First-principles data

BaO$_{6}$PaTa [Pna2$_{1}$], element: O by r²SCAN => surface V_O formation energy 5.61 eV
Cu$_{4}$VZr(100) slab [F-43m] by r²SCAN => electron work function 4.0 eV